Computed values

compound, space group, system, method, result
NbVIr2, P4/mmm, -, PET-OMat-S (machine-learned potential), arithmetic mean of the Voigt and Reuss shear moduli 121.9 GPa; Young's modulus E in the Hill approximation 315.4 GPa; C11 444.7 GPa; C12 125.5 GPa; C13 185.0 GPa; C33 416.7 GPa
Co4N, Pm-3m, "+2.4% biaxial strain in the (001) plane, other dimensions held", SevenNet-l3i5 (machine-learned potential), E_strain 15.88 meV per atom; mean in-plane stress σ_∥ (positive = tensile) 9.914 GPa